1. trigonal ordered Mg0.25Cd0.25Zn0.5O [No. 156], +1% equibiaxial strain in (11-20): DFT-PBEsol mean electron mass 0.15 m_e
2. rhombohedral GaInO3 [No. 161], uniaxially strained by +4.5% along [0001], zero transverse strain: DFT-r2SCAN mean electron mass 0.20 m_e
3. orthorhombic Ca2F12TaY [No. 21]: DFT-PBEsol (remark: doubtful) mean electron mass 8.76 m_e
4. WMo2S4Se2 [Cm]: GFN1-xTB (tight binding) (remark: doubtful) mean electron mass 1.04 m_e